Calculated properties

Formula  Space group  Case  Theory  Result  observed
Zr₃Ta₂WC₆  P1  Si_C (next to 2 Ta, 1 W and 3 Zr), 1-in-18 replacement  rev-vdW-DF2  density of states within about 0.4 eV of the Fermi energy 0.306 states/eV per atom  -
PtSbTe  P213  Bi substituting for Pt, 1 in 8  r2SCAN  density of states within about 0.4 eV of the Fermi energy 0.422 states/eV per atom  -
SrMgPdAg  R3m  Cu_Pd, 1-in-8 replacement  r²SCAN+rVV10  density of states within about 0.4 eV of the Fermi energy 0.379 states/eV per atom  -
B2 CoFe  Pm3̄m  -  LAK  density of states within about 0.4 eV of the Fermi energy 0.347 states/eV per atom; spin polarization near the Fermi level -30.51 %; maximum atom-resolved spin moment 3.104 μ_B  ordered moment = 2.8 μB (for Fe, ordered alloy, approximate, neutron diffraction and magnetization)
Nb3Mo3Al2C4  P3m1  neutral Al vacancy (next to 6 Al and 6 Mo), 48-atom cell  r2SCAN  density of states within about 0.4 eV of the Fermi energy 0.444 states/eV per atom  -
Ti₄CoPt₃Si₄  Pm  Ag_Pt (site 2 of 3), 1-in-6 replacement  HSE06  density of states within about 0.4 eV of the Fermi energy 0.321 states/eV per atom  -
ordered La₂Cu₄GeSb₀.₅P₂.₅  Fmm2  -  r2SCAN  density of states within about 0.4 eV of the Fermi energy 0.177 states/eV per atom; ΔE_mix vs. P4̄m2 La₂Cu₄GeSb₃ and P4̄m2 La₂Cu₄GeP₃ 4.237 meV atom⁻¹  -
Ir₄Rh₅  I4/mmm  -  HSE06  density of states within about 0.4 eV of the Fermi energy 0.841 states/eV per atom  -